Simulation summary

LiCr3Co2O8 (R3m); r2SCAN meta-GGA; highest spin magnetic moment among all atomic sites 2.750 Bohr magnetons
NaBaHfBiO6 (F-43m); DFT (PBE); cell volume per atom 14.7 A^3/atom
Ga2TeSe (P-6m2), at 8 GPa; MACE-MPA-0+D3(BJ) (machine-learned potential); minimum optical phonon frequency ω_min at the Γ point (imaginary modes negative) 17.57 1/cm
HfTiV2O8 (P2), -1.6% equibiaxial strain in (001); DFT (PBE); longest center-to-vertex distance in the V coordination polyhedron 2.018 Å; relative change in the (001) interplanar spacing 2.162 %